Computed values

## GaB$_3$N$_3$P(11$\bar{2}$0) surface in P3m1, 4.3 Å thick
r2SCAN+rVV10 results
valence band maximum below the vacuum level: 5.23 eV

## FrK$_2$NbO$_4$ in I$\bar{4}$2m, neutral francium vacancy ($\mathrm{V_{Fr}}$), 32-site supercell
r2SCAN results
mean radial displacement of the defect's first coordination shell (positive outward): 0.151 Å
maximum host-atom displacement: 0.259 Å

## Nb2Mo3S7Se3, neutral S vacancy (site 6 of 7) in a sheet, 30-atom cell
r2SCAN results
theoretical width of the largest electronic gap close to E$_F$: 0.700 eV
theoretical energy gap between occupied and unoccupied states: 0.000 eV

## Zr2Pd9Ga in P4/mmm, Ta substituting for Zr, 1 in 4
r2SCAN results
a: 3.958 Å
c-axis lattice parameter: 11.80 Å
mean distance between the dopant and its 12 nearest neighbours: 2.776 Å
volumetric strain based on volume per atom: -0.952 %

## RuAl$_6$Si$_2$(10$\bar{1}$0) surface in P$\bar{6}$2m, 5.8 Å thick
PBEsol results
surface energy γ: 1.09 J/m^2

## Cs2SnBrI3 in Immm, (100) surface, 14.4 Å film
r2SCAN results
valence band maximum below the vacuum level: 4.63 eV

## hP16-WB$_3$ in P6$_3$/mmc, substitutional oxygen impurity at the boron site ($\mathrm{O_{B}}$), sublattice concentration 1/36
HSE06 results
density of states N(E) averaged over approximately E$_F$ ± 0.4 eV: 0.101 states/eV per atom

## Fe$_3$GaAl$_2$ in P4/mmm
HSE06 results
magnetic moment: 0.87 Bohr magnetons per atom

## TiAl5 in C2/m, In substituting for Al (site 1 of 3), 1 in 30
r2SCAN+SOC results
density of states N(E) averaged over approximately E$_F$ ± 0.4 eV: 0.590 states/eV per atom

## NpSeO$_5$, substitutional nitrogen impurity at the oxygen site ($\mathrm{N_{O}}$) (site 3 of 3) in a sheet, 5% N-doped
HSEsol results
remark: doubtful
electron affinity (EA): 5.40 eV

## YGe3 in Cmcm, (100) surface, 8.0 Å film
HSE06 results
theoretical band gap: 0.00 eV

## Mo$_2$S$_2$SeTe, substitutional iodine impurity at the sulfur site ($\mathrm{I_{S}}$) (site 1 of 2) in a sheet, sublattice concentration 1/12
r2SCAN results
remark: doubtful
WF: 3.69 eV

## Co$_2$B in I4/mcm, substitutional tantalum impurity at the cobalt site ($\mathrm{Ta_{Co}}$), sublattice concentration 1/16
r2SCAN results
substitution energy E$_{sub}$: 0.21 eV

## HfTi$_2$VSe$_8$ in P2/m, free-standing 2D crystal, 2-layer slab
HSE06+D3(BJ) results
maximum spin magnetic moment on a single atom: 1.734 μ_B

## CdZn$_2$SSe$_2$(100) surface in I$\bar{4}$m2, 6.0 Å thick
r2SCAN+D4 results
electron affinity (EA): 3.72 eV

## FePt$_3$Ni$_4$(010) surface in Immm, 3.7 Å thick
r2SCAN+rVV10 results
remark: doubtful: it includes the strain energy of another functional's geometry
surface energy γ: 2.63 J/m^2

## Ga$_2$AlSb$_3$(100) surface in Cmc2$_1$, 19.4 Å thick
r2SCAN results
theoretical band gap: 1.01 eV

## AuSn$_5$P$_4$ in I4/mmm
r2SCAN results
density of states N(E) averaged over approximately E$_F$ ± 0.2 eV: 0.380 states/eV per atom

## Cs2PbGeSb2 in Cm
HSE06 results
ΔH$_f$: -0.30 eV/atom

## La3Y5S8 in R-3m, P substituting for S (next to 2 La and 4 Y), 1 in 16
PBEsol results
substitution energy E$_{sub}$: 0.79 eV

## AuCu$_5$Sn$_3$Bi$_3$ in P3m1, neutral gold-on-copper antisite ($\mathrm{Au_{Cu}}$) (site 1 of 5), 36-site supercell
PBEsol results
density of states N(E) averaged over approximately E$_F$ ± 0.4 eV: 0.387 states/eV per atom

## Al$_2$NP(110) surface in Pmc2$_1$, 9.0 Å thick
HSE06 results
valence band maximum below the vacuum level: 5.81 eV

## Ni$_8$Cu(110) surface in I4/mmm, 20.8 Å thick
SOGGA results
density of states N(E) averaged over approximately E$_F$ ± 0.2 eV: 1.744 states/eV per atom
spin polarisation near the Fermi level: -78.37 %
maximum spin magnetic moment on a single atom: 0.712 μ_B

## La$_4$O in R$\bar{3}$m, substitutional chlorine impurity at the oxygen site ($\mathrm{Cl_{O}}$), sublattice concentration 1/7
PBEsol results
a: 7.292 Å
c-axis lattice parameter: 8.950 Å
mean distance between the dopant and its 6 nearest neighbours: 2.817 Å
volumetric strain based on volume per atom: 3.740 %